Computed values

## α-aluminum oxide, Y_Al-V_O, charge -1, spin 1/2, about C1 symmetry, nucleus: Al with 5 O at 1.87 to 2.05 Å, 3.03 Å from the atom with the most spin
HSE06 results
remark: the isotropic part lacks core polarization
²⁷Al isotropic hyperfine coupling constant: -88.1 MHz
b(²⁷Al) = (A_∥ − A_iso)/2: -3.40 MHz

## wurtzite aluminum nitride (P6_3mc, no. 186), Sc_Al-V_Al, charge -1, spin 1, about Cs symmetry, nucleus: Al with 4 N at 1.87 to 1.90 Å, 1.87 Å from the atom with the most spin, mean of 2 alike
r2SCAN on HSE06 geometries results
remark: the isotropic part lacks core polarization
²⁷Al isotropic hyperfine coupling constant: -14.2 MHz
b(²⁷Al) = (A_∥ − A_iso)/2: 0.46 MHz